Formula, System, Functional, Remark, Result
"Si(100)-(2×1), with one H on each dimer atom", "reaction SiMe3(NMe2) → SiMe3* + NMe2* (opening one of the surface's Si-Si bonds; SiMe3(NMe2) = (dimethylamino)trimethylsilane), 1.18 nm² cell", r²SCAN+rVV10, -, length of the new Si-Si bond in the product 2.37 Å; length of the new N-Si bond in the product 1.73 Å
one Ag atom filling a single Al vacancy 2.2 Å beneath the Al/Ir-terminated (110) facet of IrAl, -, r²SCAN+rVV10 on rescaled rev-vdW-DF2 geometries, the same calculation in rev-vdW-DF2 missed its lab check on pure metals, Ag_Al defect formation energy with chemical potentials from solid Ag and solid Al 3.98 eV; segregation energy relative to the equivalent site 4.4 Å below the surface (negative if this site is favored) 0.28 eV